Simulation summary

Q: What does PBEsol give for orthorhombic ordered GaP0.5Sb0.5 [Pmn21, orthorhombic]?
A: The calculated bandgap energy is 0.00 eV.

Q: What does PBEsol give for orthorhombic ordered PbS0.4Se0.6 [Immm, orthorhombic]?
A: The B_0 is 56 GPa.